one-shot HSE06 on r²SCAN+rVV10 orbitals and geometries run on free-standing brookite TiO2(010) slab with 8 cation layers, Miller indices referred to a 9.2 × 5.4 × 5.1 Å cell, clean surface (remark: not checked against measurements; these methods wrongly put other TiO2 phases below rutile) finished: E − E_bulk(rutile, P42/mnm) = 123.5 meV per cation, ΔE_bulk of the parent crystal vs. rutile (P42/mnm) = -42.7 meV per cation